Calculated properties

| Formula | Case | Method | Remark | ΔE_B(O 1s) relative to the a-Al2O3 average taken 3–5.5 Å from the metal electrode [eV] | O 1s ΔBE (initial state only, vs. the a-Al2O3 average taken 3–5.5 Å from the metal) [eV] | Final-state (relaxation) component of the O 1s chemical shift referenced to the mean peak position in amorphous Al2O3 at 3 to 5.5 Å from the metal [eV] |
|---|---|---|---|---|---|---|
| TaN(001)/amorphous Al2O3/TaN(001) | O atom (bonded to 4 Al at 1.87 to 2.10 Å; 5.4 Å into the amorphous Al2O3 from the electrode's outer plane) in a stack | PBEsol ΔSCF on r2SCAN geometries | atoms' shifts narrowly missed their lab check; one small model of the interface; the stack has a lower, rebuilt form; the shift's zero is unsure by a few tenths of an eV | -0.02 | 0.00 | -0.02 |